DFT results

We ran r2SCAN on LaCuHf2N4 (Cmcm, orthorhombic) (T = 600 K) and found that its lattice thermal conductivity is 2.7 W/m-K, its lattice thermal conductivity without isotope scattering is 2.7 W/m-K, its lattice thermal conductivity at a grain size of 100 nm is 2.2 W/m-K, its phonon thermal diffusivity is 0.87 mm²/s, its volumetric heat capacity at constant volume is 3.07 MJ/(m³ K) and its anharmonic phonon linewidth as a percentage of phonon frequency (weighted by heat capacity) is 5.9. When In5As3Se3 (Pmm2, orthorhombic) (T = 300 K) is calculated with r2SCAN+rVV10, the lattice thermal conductivity is 3.0 W/m-K, the lattice thermal conductivity without isotope scattering is 3.0 W/m-K, the lattice thermal conductivity at a grain size of 100 nm is 2.1 W/m-K, the phonon thermal diffusivity is 2.2 mm²/s, the volumetric heat capacity at constant volume is 1.36 MJ/(m³ K) and the anharmonic phonon linewidth as a percentage of phonon frequency (weighted by heat capacity) is 1.4. When NdSBr (P21/c) (at 600 K) is calculated with r2SCAN+rVV10, the lattice thermal conductivity is 1.1 W/m-K, the lattice thermal conductivity without isotope scattering is 1.1 W/m-K, the lattice thermal conductivity at a grain size of 100 nm is 0.95 W/m-K, the phonon thermal diffusivity is 0.74 mm²/s, the volumetric heat capacity at constant volume is 1.46 MJ/(m³ K) and the anharmonic phonon linewidth as a percentage of phonon frequency (weighted by heat capacity) is 4.7. We ran r2SCAN on Zn2Sn2AsP3 (C2) (at 600 K) and found that its a-axis lattice thermal conductivity is 12 W/m-K, its lattice thermal conductivity along the b axis is 11 W/m-K and its κph ∥ c is 11 W/m-K. When Ba3CuPtO6 (C2/c, monoclinic) (T = 300 K) is calculated with r2SCAN, the a-axis lattice thermal conductivity is 5.2 W/m-K, the lattice thermal conductivity along the b axis is 3.5 W/m-K and the κph ∥ c is 5.3 W/m-K. When CaAl2O4 (P63) (at 300 K) is calculated with r2SCAN, the lattice thermal conductivity is 2.5 W/m-K, the lattice thermal conductivity without isotope scattering is 2.5 W/m-K, the lattice thermal conductivity at a grain size of 100 nm is 2.2 W/m-K, the phonon thermal diffusivity is 1.1 mm²/s, the volumetric heat capacity at constant volume is 2.23 MJ/(m³ K) and the anharmonic phonon linewidth as a percentage of phonon frequency (weighted by heat capacity) is 2.3. We ran r2SCAN on rocksalt AlN (T = 300 K) and found that its lattice thermal conductivity is 75 W/m-K, its lattice thermal conductivity without isotope scattering is 75 W/m-K, its lattice thermal conductivity at a grain size of 100 nm is 39 W/m-K, its phonon thermal diffusivity is 24 mm²/s, its volumetric heat capacity at constant volume is 3.19 MJ/(m³ K) and its anharmonic phonon linewidth as a percentage of phonon frequency (weighted by heat capacity) is 0.81. In experiments on AlN (hexagonal, P63mc), the thermal conductivity is 285 W/(m K). When ZnGa2SeS3 (P1, triclinic) (T = 600 K) is calculated with r2SCAN, the a-axis lattice thermal conductivity is 4.9 W/m-K, the lattice thermal conductivity along the b axis is 5.0 W/m-K and the κph ∥ c is 6.1 W/m-K. We ran r2SCAN on Ti2Ni2AlSb (I-42d, tetragonal) (T = 600 K) and found that its lattice thermal conductivity is 6.2 W/m-K, its lattice thermal conductivity without isotope scattering is 6.3 W/m-K, its lattice thermal conductivity at a grain size of 100 nm is 4.2 W/m-K, its phonon thermal diffusivity is 2.5 mm²/s, its volumetric heat capacity at constant volume is 2.48 MJ/(m³ K) and its anharmonic phonon linewidth as a percentage of phonon frequency (weighted by heat capacity) is 1.1. We ran r2SCAN+rVV10 on ZnGaAlTeSe3 (P1, triclinic) (T = 600 K) and found that its a-axis lattice thermal conductivity is 3.4 W/m-K, its lattice thermal conductivity along the b axis is 3.3 W/m-K and its κph ∥ c is 4.2 W/m-K. When AgPtRhO4 (Imma, orthorhombic) (T = 300 K) is calculated with r2SCAN, the a-axis lattice thermal conductivity is 6.9 W/m-K, the lattice thermal conductivity along the b axis is 6.8 W/m-K and the κph ∥ c is 5.9 W/m-K. We ran r2SCAN+rVV10 on PtSnS4 (C2/m, monoclinic) (T = 300 K) and found that its lattice thermal conductivity is 28 W/m-K, its lattice thermal conductivity without isotope scattering is 29 W/m-K, its lattice thermal conductivity at a grain size of 100 nm is 12 W/m-K, its phonon thermal diffusivity is 16 mm²/s, its volumetric heat capacity at constant volume is 1.76 MJ/(m³ K) and its anharmonic phonon linewidth as a percentage of phonon frequency (weighted by heat capacity) is 0.65.